Simulation summary

With r2SCAN, we obtain for Si at the Ga position (Si_Ga) (site 2 of 3) in ordered PtAl0.25Ga1.75 (P-43m, no. 215) (1 in 28) (remark: doubtful) a N(E) within ~0.4 eV of EF of 0.315 states/eV per atom.
Calculations on Sb at the Nb position (Sb_Nb) (next to 3 S and 3 Se) in ordered NbMoS0.5Se3.5 (P3m1, no. 156) (16.7% Sb) with PBE+D3(BJ) yield a N(E) within ~0.4 eV of EF of 0.332 states/eV per atom.
Calculations on ordered SnAs0.75P0.25 (Pm-3m, no. 221) with PBEsol (remark: doubtful) yield a N(E) within ~0.4 eV of EF of 0.351 states/eV per atom.
Calculations on the Au-Ag-In compound AuAg3In2 (Pm, no. 6) with revTPSS yield a N(E) within ~0.4 eV of EF of 0.296 states/eV per atom.
Calculations on a neutral Si vacancy defect (Vac_Si) in ZrSiO (P4/nmm, no. 129) (24-atom cell) with PBEsol yield a N(E) within ~0.4 eV of EF of 0.288 states/eV per atom.
With PBE, we obtain for Cu6SbAsSe8 (Amm2, no. 38) a N(E) within ~0.4 eV of EF of 0.502 states/eV per atom and a mixing enthalpy with respect to I-42m Cu3SbSe4 and I-42m Cu3AsSe4 of 1.583 meV/atom.
Calculations on a neutral Sn vacancy defect (Vac_Sn) in ordered Sn0.25Ge0.75 (P63mc, no. 186) (32-atom cell) with PBE yield a N(E) within ~0.4 eV of EF of 0.232 states/eV per atom.
With r2SCAN, we obtain for rock-salt CdTe (Fm-3m, no. 225) a N(E) within ~0.4 eV of EF of 0.292 states/eV per atom.
With optB88-vdW, we obtain for Mn substituting for Co in CoNiB (Ima2) (25% Mn) a N(E) within ~0.4 eV of EF of 0.898 states/eV per atom, a spin polarization near EF of -17.70 %, a total spin moment ms of the cell of 4.44 Bohr magnetons and a largest atomic spin magnetic moment of 2.645 Bohr magnetons.
With LDA, we obtain for NiCuAlIn (I4/mmm) a N(E) within ~0.4 eV of EF of 0.261 states/eV per atom.
With r2SCAN, we obtain for lanthanum cobalt germanide (LaCo2Ge) (R-3m, no. 166) a N(E) within ~0.4 eV of EF of 0.847 states/eV per atom.
Calculations on a neutral Co vacancy defect (Vac_Co) in fluorite-type CoSi2 (Fm-3m, no. 225) (24-atom cell) with PBEsol yield a N(E) within ~0.4 eV of EF of 0.355 states/eV per atom.
Calculations on PbRuO4 (P-421m) with PBEsol yield a N(E) within ~0.4 eV of EF of 0.423 states/eV per atom.
With PBEsol, we obtain for AgInSe2 (P4/nmm) a N(E) within ~0.4 eV of EF of 0.299 states/eV per atom.
With LAK, we obtain for the Ni-Pd-Mn compound NiPdMn2 (I4/mmm, no. 139) (remark: not the ground state) a N(E) within ~0.4 eV of EF of 0.283 states/eV per atom, a spin polarization near EF of -12.79 % and a largest atomic spin magnetic moment of 3.930 Bohr magnetons.
With PBEsol, we obtain for Pb substituting for In in KInSn (F-43m) (1 in 8) a N(E) within ~0.4 eV of EF of 0.161 states/eV per atom.